Calculated properties

F on S's site in In2S3 in I41/amd (site 16h at 0 0.01 0.08) was studied in DFT-HSE06 (remark: further charges may be stable), where its E(+1/0) - E_VBM equals 1.85 eV and its E_CBM - E(+1/0) equals 0.02 eV.